Cr(CO)6 adsorbed on bare Ru(0001), coverage 0.99 per nm², reacted: split into CrC4O4 (on Ru) and 2 × CO (on Ru), 2 Cr-C bonds opened / vdW-DF2 (remark: the same calculation in r2SCAN+rVV10 missed its lab check; other products may be lower) / reactive adsorption energy from the gas (negative if exothermic) -1.70 eV
Se(SiMe3)2 adsorbed on bare Cu(111), coverage 0.67 per nm², intact / r²SCAN+rVV10 (remark: this method missed its lab check; at best metastable, as a reacted form is lower in r2SCAN+rVV10) / adsorption energy (negative if bound) -1.23 eV
the reaction cyclo[CH(SiI2)CHCHCHCH]* → (Cp)* + SiI2* on Ru/Si-terminated CsCl-type RuSi(110) / rev-vdW-DF2 (remark: this method missed its lab check) / activation barrier from the adsorbed reactant 0.90 eV
Cd₂PdCa (space group Pnma, no. 62), r2SCAN structure, axes c < a < b / LAK / product ρλ of resistivity and mean free path (constant mean free path, along a) 15.8 ×10⁻¹⁶ Ω m² / product ρλ of resistivity and mean free path (constant mean free path, along b) 13.9 ×10⁻¹⁶ Ω m² / product ρλ of resistivity and mean free path (constant mean free path, along c) 19.4 ×10⁻¹⁶ Ω m² / product ρλ of resistivity and mean free path (constant mean free path, from the conductivity's mean over directions) 16.1 ×10⁻¹⁶ Ω m²
wurtzite GaN doped with Sc (25% of all cation sites), with the dopants restricted to alternating c-planes, stress-free, Ga36Sc12N48 cell / r²SCAN+rVV10 / mean Bader charge of Ga 1.65 e / mean Bader charge of Sc 1.89 e / mean Bader charge of N -1.71 e
tetragonal (P42/nmc) ZrO2 with Bi on 6.25% of the cation sites and compensating vacancies on 1.56% of the O sites, stress-free, one quasi-random Zr30Bi2O63 cell / PBEsol (remark: not checked against measurements) / calculated band gap (counting any defect levels) 3.15 eV
CH₂CHC* + O* -> CHCHC* + OH* on Rh (111) / r²SCAN+rVV10//rev-vdW-DF2 (remark: not checked against measurements; the slab's lower magnetic state isn't used) / reaction energy (each species adsorbed separately) 0.20 eV
Ga₀.₇₅Sc₀.₂₅N with 4.17% cation-site Y doping in the layered-hexagonal (h-BN-type) phase, layers held planar, stress-free, one quasi-random Ga34Sc12Y2N48 cell / r²SCAN+rVV10 / volume per cation site 23.56 Å³ / c/a ratio 1.332
gaseous SiF4(NCMe), NCMe: acetonitrile / PBE0-D3(BJ) / shortest Si-F distance (centre to ligand) 1.562 Å / longest Si-F distance (centre to ligand) 1.572 Å / Si-N distance (centre to ligand) 2.955 Å / intrinsic atomic orbital charge on the central Si 2.15 e / Bader charge on the central Si 3.35 e
aqueous reaction H3PO4 + [Si(O)(OH)2(OSiH3)]⁻ → [Si(O)(OH)2(OP(O)(OH)2)]⁻ + SiH3(OH), undissociated molecules at 1 mol/L in pure water, no explicit solvent / LC-ωPBE-D3(BJ)/SMD//B3LYP-D4 (remark: checked against only a few measurements) / Gibbs energy of reaction at 25 °C -75.2 kJ/mol
gaseous GeF4(PMe3)⁺, doublet, in loosely held pieces, cation of: tetrafluoro(trimethylphosphine)germanium / ωB97X-D3(BJ) / zero-point energy 3.365 eV
AlTiN₂ (space group I4₁/amd, no. 141), bound H–vacancy pair, with the vacancy on the Al site,, H next to 1 N, one Ti atom moved from its own site to a site of Al / r²SCAN / Bader charge of H 0.49 e / Bader volume of H 2.2 Å³